Calculated properties

* ordered ZrI0.5Br2.5 in Amm2: r2SCAN+rVV10 net magnetization 0.00 Bohr magnetons per atom
* YPtSi in Pnma: r2SCAN meta-GGA net magnetization 0.00 Bohr magnetons per atom
* TlFeSe2 in Fdd2: r2SCAN+rVV10 net magnetization 0.00 Bohr magnetons per atom
* Rb2CuSb in Cmcm: r2SCAN+rVV10 net magnetization 0.00 Bohr magnetons per atom
* TaMnCo2As2 in Pmn21: GGA-PBE net magnetization 0.65 Bohr magnetons per atom
* rubidium selenide in P42/mnm: GGA-PBE net magnetization 0.00 Bohr magnetons per atom
* SrVHO2 in P4/mmm: r2SCAN meta-GGA net magnetization 0.00 Bohr magnetons per atom
* Na3Fe4O8 in C2: r2SCAN meta-GGA net magnetization 0.07 Bohr magnetons per atom
* YAgGa in C2/m: r2SCAN meta-GGA net magnetization 0.00 Bohr magnetons per atom
* YMn4In in F-43m: r2SCAN meta-GGA net magnetization 0.00 Bohr magnetons per atom
* LiMnF3 in R3m: r2SCAN+U net magnetization 0.00 Bohr magnetons per atom
* Y4CI5 in C2/m: r2SCAN+rVV10 net magnetization 0.00 Bohr magnetons per atom
* lead dioxide in I4/mmm: GGA-PBE net magnetization 0.00 Bohr magnetons per atom
* VPd2 in Immm: GGA-PBE net magnetization 0.00 Bohr magnetons per atom
* HfIr2Be3 in P6/mmm: GGA-PBE net magnetization 0.00 Bohr magnetons per atom
* NaNbSe2 in P63/mmc: GGA-PBE net magnetization 0.00 Bohr magnetons per atom